Computed values

Crystal, Case, Functional, Remark, Result
α-cristobalite SiO₂(101) with 4.9 Q³ silanols/nm², "Mo atom (in CH3Cl3MoO; bonded to O and 3 Cl, and to 2 O of the surface) of the adsorbed product of the step O-MoCl4* + MeOH → O-MoCl3(OMe)* + HCl (earlier: MoCl5 binds at O-H and loses Cl as HCl), 0.61 nm⁻² coverage", r2SCAN ΔSCF on r2SCAN+rVV10 geometries, not checked against measurements; the product may have lower forms; about the mean of a spin-split line; functionals disagree widely; less sure for a transition metal in a compound, core-level Mo 3d5/2 binding-energy shift (relative to Mo bonded to 6 C in gaseous hexacarbonylmolybdenum) 3.33 eV; initial-state part of the Mo 3d5/2 shift (relative to Mo bonded to 6 C in gaseous hexacarbonylmolybdenum) 3.87 eV; final-state (screening) part of the Mo 3d5/2 shift (relative to Mo bonded to 6 C in gaseous hexacarbonylmolybdenum) -0.54 eV
"hydroxylated monoclinic HfO2(-111), with 2.3 terminal OH and 2.3 bridging OH per nm²", "Mo atom (in Cl4Mo; bonded to 4 Cl, and to 2 O of the surface) of the adsorbed product of the step O-H* + MoCl5 → O-MoCl4* + HCl, coverage 0.76 per nm²", PBEsol ΔSCF on r2SCAN+rVV10 geometries, not checked against measurements; the product may have lower forms; about the mean of a spin-split line; functionals disagree widely; less sure for a transition metal in a compound, core-level Mo 3d5/2 binding-energy shift (relative to Mo bonded to 6 C in gaseous hexacarbonylmolybdenum) 1.42 eV
O(2×1)/Mo(110) with threefold-hollow adsorption at θ_O = 0.5, "Mo atom (bonded to 2 O and 2 Cl, and to O and Mo of the surface) of intact adsorbed MoO2Cl2, 0.89 nm⁻² coverage", RPBE ΔSCF on r2SCAN+rVV10 geometries, "not checked against measurements; partly dissociated, with a bond stretched by over 18%; less sure for a transition metal in a compound", "Mo 3d5/2 CLS (reference: Mo bonded to 2 O and 2 Cl in MoO₂Cl₂ gas, adsorbate-free surface WF added) -4.60 eV"
"Ru(0001), with a quarter layer of O in hcp hollows (2×2)", "Mo atom (bonded to 4 N, and to O and Ru of the surface) of intact adsorbed Mo(NMe2)4, coverage 0.99 per nm²", PBEsol ΔSCF on r2SCAN+rVV10 geometries, "not checked against measurements; partly dissociated, with a bond stretched by over 18%; less sure for a transition metal in a compound", "core-level Mo 3d5/2 binding-energy shift (relative to Mo bonded to 4 N in gaseous Mo(NMe2)4, after adding the adsorbate-free surface's work function) 0.90 eV"
"Si(100)-(2×1):H,NH₂ with one of each on every dimer and all NH₂ along the same edge of the row", "Mo atom (in Cl2MoO; bonded to O and 2 Cl, and to 2 N of the surface) of reacted MoO2Cl2 (split into Cl2MoO (on N) and O (on Si)), 0.85 nm⁻² coverage", HSE06 ΔSCF on r2SCAN+rVV10 geometries, "not checked against measurements; other products may be lower; less sure, as electrons probably drifted into a level that the hole pulls down; less sure for a transition metal in a compound", Mo 3d5/2 core-level shift (CLS) referenced to Mo with 2 O and 2 Cl neighbors in the free MoO₂Cl₂ molecule -6.17 eV